{"formula": "amorphous In-Ga-Zn oxide (In:Ga:Zn = 1:1:4)", "case": "Zn atom (bonded to 5 O; to 4 O without the defect; 3.95 Å from the defect) at interstitial H (charge -1; as H on metal; nearest metals Zn at 1.6 Å, Zn at 1.8 Å, Zn at 2.7 Å, Zn at 3.0 Å and Ga at 3.1 Å)", "xc": "LAK on r2SCAN geometries", "remark": "such values missed their lab check; a learned potential made the glass; usually not the lowest form at this charge", "⁶⁷Zn quadrupole coupling constant (C_Q) [MHz]": 16.6}
{"formula": "clean Si0.25Ge0.75(001)-2×1", "case": "band of the Si-B stretch of BH2 bonded to Si (one mode per cell) at the reacting site after the step BH3(g) → BH2* + H* (at the two atoms of one dimer (bare Si and bare Si)), 2.5 nm² cell", "xc": "rev-vdW-DF2", "remark": "the product may have lower forms", "average length of the stretching bonds [Å]": 1.947}
{"formula": "amorphous In-Zn oxide (In:Zn = 1:3)", "case": "Zn atom (bonded to 4 O at 1.90 to 2.03 Å), defect-free, quenched sample 6", "xc": "r2SCAN", "remark": "such values missed their lab check; a learned potential made the glass", "⁶⁷Zn quadrupole coupling constant (C_Q) [MHz]": 26.1, "EFG asymmetry parameter η": 0.28}
{"formula": "otherwise H-covered Si(001)-2×1", "case": "reaction GeCl3* + H* → GeCl2* + HCl(g) (elimination from an adsorbed fragment; the group's Cl leaves with the other site's H) at the two atoms of one dimer (Si-GeCl3 and Si-H), 2.36 nm² cell", "xc": "rev-vdW-DF2//r2SCAN+rVV10", "remark": "not checked against measurements; the path ends above the lowest product, and the step's own rise may be far lower; the path's product lies well above the lowest; the saddle may be that of another motion", "effective activation barrier E_eff (maximum height of any state above any preceding state, desorption included) [eV]": 2.75}
{"formula": "dissociative step O2* → 2 O* on the Rh(211) slab precovered to 1.7 MeCp nm⁻²", "case": "supercell area of 1.78 nm²", "xc": "optB88-vdW//rev-vdW-DF2", "remark": "the same calculation in rev-vdW-DF2 missed its lab check on clean surfaces' barriers; the layer rearranges into a lower form than its reference; it may split as it lands; the layer has a lower arrangement that the search missed; counts from the reactant's rearranged layer; the top may be too high, as its layer is in a higher form than the reactant's", "forward barrier Ea,fwd, referenced to the adsorbed reactant [eV]": 0.16}
{"formula": "hexagonal niobium mononitride (NbN)", "sg": "P-6m2", "case": "osmium impurity atoms dissolved, chemical potentials bounded by the elemental phases or spontaneous vacancy formation, competing compounds not considered", "xc": "optB86b-vdW on r2SCAN geometries", "remark": "not checked against measurements", "Nb-rich equilibrium activation enthalpy of interstitial diffusion, with its most stable site as the zero of energy [eV]": 8.51, "N-rich equilibrium activation enthalpy of interstitial diffusion, with its most stable site as the zero of energy [eV]": 11.18}
{"formula": "Ge(100)-(2×1) surface made up of H–Ge–Ge–OH dimers with all OH groups on one side of the row", "case": "band of the rock of CH3 bonded to N (mixed with the N-C stretch of CH2 bonded to C and N; rock of CH3 bonded to C; the higher in wavenumber of 2 such; 3 modes per cell) at the reacting site after the step O-H* + Hf(NEtMe)4 → O-Hf(NEtMe)3* + HNEtMe, 1.3 nm² surface cell", "xc": "r2SCAN+rVV10", "remark": "the product may have lower forms", "contribution of the assigned motion to the band [%]": 36}
{"formula": "SiOCN glass (H atomic fraction 11%, model stoichiometry Si40O40N18C10H14)", "case": "reaction Si-C + CH3OH → Si-OCH3 + H-C of one molecule with one Si-C bond, one bond chosen as representative, 1.84 Å long, coordination 1 O + 3 C at the attacked Si and 2 H + 2 Si at the leaving C, angles to the bond at that C 105°, 109°, 114°", "xc": "r2SCAN+rVV10", "remark": "this method missed its lab check on reaction energies; the glass is a bond-switching model", "reaction Gibbs energy at 25 °C and 1 bar partial pressure of each gas [eV]": 1.28, "reaction Gibbs energy at 400 °C and 1 bar partial pressure of each gas [eV]": 2.01, "reaction Gibbs energy at 900 °C and 1 bar partial pressure of each gas [eV]": 2.94}